## Mo (Im$\bar{3}$m), pair of substitutional nickel (replacing molybdenum) and interstitial oxygen atoms, 108-atom host supercell, defects separated by 1.95 Å, no host atom adjacent to both, 5 molybdenum atoms next to the oxygen
r²SCAN results
shortest O-Mo interatomic distance: 1.99 Å